Calculated properties

With DD-PBE0 on HSE06 geometries, we obtain for nickel at the lanthanum position (Ni_La) in hexagonal lanthanum oxide (#164) (charge -1, spin 1, about C3v symmetry, nucleus: Ni with 4 O at 2.00 to 2.03 Å, part of the defect and with the most spin) (remark: not checked against measurements) a ⁶¹Ni quadrupole coupling constant of 17.4 MHz.
Calculations on a substitutional nickel dopant (Ni_C) in carbon (#227) (charge 0, spin 1, about C3v symmetry, nucleus: Ni with 4 C at 1.76 to 1.77 Å, part of the defect and with the most spin) with HSE06 (remark: not checked against measurements) yield a ⁶¹Ni quadrupole coupling constant of 81.1 MHz and an electric field gradient asymmetry parameter of 0.00.
With r²SCAN on HSE06 geometries, we obtain for a pair made of an interstitial nickel atom and a substitutional selenium dopant (Ni_i–Se_Si) in c-silicon (charge +1, spin 1/2, about Cs symmetry, nucleus: Ni with 5 Si at 2.31 to 2.41 Å and 1 Se at 2.43 Å, part of the defect, 4.6 Å from the atom with the most spin) (remark: not checked against measurements; probably depends on the cell's size) a ⁶¹Ni quadrupole coupling constant of -4.79 MHz.